## rhombohedral MgVN2 [R-3m, No. 166]
DFT (PBEsol) results
remark: the magnetic order is undecided
magnetization M: 0.1 μB/atom

## tetragonal InZr2SiN5 [P4/ncc, No. 130]
r2SCAN meta-GGA results
magnetization M: 0.0 μB/atom

## orthorhombic SrCuScTe3 [Cmcm, No. 63]
r2SCAN+rVV10 results
magnetization M: 0.0 μB/atom

## monoclinic La6Gd2O11 [Pm, No. 6]
r2SCAN meta-GGA results
magnetization M: 0.0 μB/atom

## monoclinic Ga3CrTe6 [P2/c, No. 13]
r2SCAN+rVV10 results
remark: the magnetic order is undecided
magnetization M: 0.3 μB/atom

## Sc3Ti2Co2Pd13 [P4/mmm]
r2SCAN meta-GGA results
remark: the magnetic order is undecided
magnetization M: 0.2 μB/atom

## MoIrAl3 [R-3m]
r2SCAN meta-GGA results
magnetization M: 0.0 μB/atom

## Ba3VO5 [I4/mcm]
r2SCAN+U results
remark: the magnetic order is undecided
magnetization M: 0.0 μB/atom

## VSe [R-3m]
r2SCAN+rVV10 results
magnetization M: 0.0 μB/atom

## monoclinic Cu2HfO3 [C2/c, No. 15]
r2SCAN meta-GGA results
magnetization M: 0.0 μB/atom

## monoclinic Cu3InO3 [P2/c, No. 13]
r2SCAN+rVV10 results
magnetization M: 0.0 μB/atom

## trigonal silicon diiodide (SiI2) [P-3m1, No. 164]
r2SCAN+rVV10 results
magnetization M: 0.0 μB/atom

## tetragonal NaSrP [P4/nmm, No. 129]
BEEF-vdW results
magnetization M: 0.0 μB/atom

## CoSiTe4 [P-3m1]
r2SCAN+rVV10 results
magnetization M: 0.0 μB/atom

## monoclinic LiSr3OsO6 [C2/c, No. 15]
r2SCAN meta-GGA results
magnetization M: 0.0 μB/atom

## CaMoO3 [Pbcm]
r2SCAN+rVV10 results
magnetization M: 0.0 μB/atom

## orthorhombic La3BiO6 [Cmc21, No. 36]
r2SCAN meta-GGA results
magnetization M: 0.0 μB/atom

## tetragonal Cr3Mn2 [I4/mmm, No. 139]
r2SCAN+rVV10 results
remark: the magnetic order is undecided
magnetization M: 0.7 μB/atom

## monoclinic Ga3ZrO6 [C2/m, No. 12]
r2SCAN meta-GGA results
magnetization M: 0.0 μB/atom

## L12 VCo3
r2SCAN meta-GGA results
magnetization M: 0.5 μB/atom

## triclinic Ca4HfSi4O14·5H2O [P1, No. 1]
r2SCANh results
magnetization M: 0.0 μB/atom

## MnVSe3F [R-3m]
r2SCAN+rVV10 results
remark: the magnetic order is undecided
magnetization M: 0.8 μB/atom

## ScS2 [P2/c]
r2SCAN meta-GGA results
magnetization M: 0.0 μB/atom

## tetragonal Mg2MnAl2 [I4/mmm, No. 139]
r2SCAN meta-GGA results
magnetization M: 0.7 μB/atom

## trigonal InSi2Sb [P-3m1, No. 164]
r2SCAN+rVV10 results
magnetization M: 0.0 μB/atom

## trigonal AgSn2Bi3 [P-3m1, No. 164]
r2SCAN+rVV10 results
magnetization M: 0.0 μB/atom

## Sb2SiS6 [Pnn2]
r2SCAN+rVV10 results
magnetization M: 0.0 μB/atom

## monoclinic BaNiInO4 [P2/m, No. 10]
r2SCAN+U results
magnetization M: 0.0 μB/atom

## double perovskite La2MgGeO6
r2SCAN meta-GGA results
magnetization M: 0.0 μB/atom

## orthorhombic Ag3As2 [Pbcm, No. 57]
r2SCAN+rVV10 results
magnetization M: 0.0 μB/atom

## monoclinic SrLa2CoO6 [P21/c, No. 14]
r2SCAN+U results
remark: the magnetic order is undecided
magnetization M: 0.1 μB/atom

## monoclinic ScV2O6 [Cm, No. 8]
r2SCAN+U results
remark: the magnetic order is undecided
magnetization M: 0.1 μB/atom